[RPBE//r2SCAN+rVV10] H-covered Si(110) surface, apart from the reacting sites, reaction Si3H8(g) → SiH(SiH3)2* + H* (dissociative adsorption) at two top atoms that face each other across a trough (bare Si and bare Si), lateral cell area of 1.25 nm² (remark: not checked against measurements): adsorption energy before reaction (negative if bound) = 0.40 eV, reaction energy (from the separated reactants to the product) = -1.70 eV